{"formula": "MoAsF", "sg": "P-6m2", "xc": "MS2", "near-Fermi-level density of states (DOS, window half-width ≈ 0.2 eV) [states/eV per atom]": 0.606, "max. atomic spin moment ms [μ_B]": 0.000}
{"formula": "Heusler Ni2MnSn", "sg": "Fm-3m, no. 225", "case": "(111) in-plane biaxial strain of -1.6%", "xc": "DFT (LDA)", "near-Fermi-level density of states (DOS, window half-width ≈ 0.2 eV) [states/eV per atom]": 0.693, "mean Fermi velocity ⟨vF⟩ [10⁵ m/s]": 4.016, "spin polarization around the Fermi energy [%]": -30.87, "max. atomic spin moment ms [μ_B]": 3.161, "E_strain [meV/atom]": 7.217, "average in-plane stress (σxx + σyy)/2 (tensile > 0) [GPa]": -5.526}
{"formula": "NiSbTe4", "sg": "P2/m, no. 10", "case": "(010) in-plane biaxial strain of -1.6%", "xc": "DFT (LDA)", "near-Fermi-level density of states (DOS, window half-width ≈ 0.2 eV) [states/eV per atom]": 0.595, "E_strain [meV/atom]": 4.372, "average in-plane stress (σxx + σyy)/2 (tensile > 0) [GPa]": -1.737}
{"formula": "Na4Mg2CS2", "sg": "P4/mmm", "xc": "DFT-r2SCAN", "near-Fermi-level density of states (DOS, window half-width ≈ 0.2 eV) [states/eV per atom]": 0.372, "elastic constant C11 [GPa]": 82.30, "elastic constant C12 [GPa]": 27.55, "elastic constant C13 [GPa]": 13.37, "elastic constant C33 [GPa]": 41.54, "elastic constant C44 [GPa]": 17.12}
{"formula": "NbRu2", "sg": "P6422, no. 181", "case": "P = 4.5 GPa", "xc": "DFT-PBEsol", "near-Fermi-level density of states (DOS, window half-width ≈ 0.2 eV) [states/eV per atom]": 1.221}
{"formula": "Fe3Ni2", "sg": "P4/mmm, no. 123", "case": "(001) in-plane biaxial strain of +1.2%", "xc": "DFT-PBE", "near-Fermi-level density of states (DOS, window half-width ≈ 0.2 eV) [states/eV per atom]": 0.692, "spin polarization around the Fermi energy [%]": -48.22, "max. atomic spin moment ms [μ_B]": 2.669, "E_strain [meV/atom]": 1.788, "average in-plane stress (σxx + σyy)/2 (tensile > 0) [GPa]": 2.385, "expt.": "unstrained Fe0.6Ni0.4 (alloy, Fm-3m): ordered moment = 2.44 μB (polycrystal, for Fe, 298 K, disordered, neutron scattering)"}
{"formula": "Ag2CuSn", "sg": "Pmn21, no. 31", "case": "-3.6% biaxial (001) strain at constant perpendicular cell length", "xc": "DFT-PBE", "near-Fermi-level density of states (DOS, window half-width ≈ 0.2 eV) [states/eV per atom]": 0.251, "E_strain [meV/atom]": 32.18, "average in-plane stress (σxx + σyy)/2 (tensile > 0) [GPa]": -8.596}
{"formula": "SbBN2", "sg": "Cmm2, no. 35", "case": "in the AlBN2 lattice", "xc": "rev-vdW-DF2", "near-Fermi-level density of states (DOS, window half-width ≈ 0.2 eV) [states/eV per atom]": 0.267, "mean Fermi velocity ⟨vF⟩ [10⁵ m/s]": 3.959}